We ran r2SCAN meta-GGA on Al replacing Zn (site 5 of 5) in ordered Cd₀.₃₇₅Zn₀.₆₂₅O (P3m1) (1 in 15) and found that its calculated energy gap between occupied and unoccupied states is 0.000 eV.